Simulation summary

| Crystal | Space group | Theory | Isotropic shear modulus μ (Hill approximation) [GPa] | Young's modulus E in the Hill approximation [GPa] | Elastic tensor component C11 [GPa] | Elastic tensor component C12 [GPa] | Elastic tensor component C13 [GPa] | Elastic tensor component C33 [GPa] |
|---|---|---|---|---|---|---|---|---|
| Ti5NbN6 | P-3m1 | GFN1-xTB (tight binding) | 114.8 | 296.6 | 409.5 | 159.9 | 157.1 | 369.5 |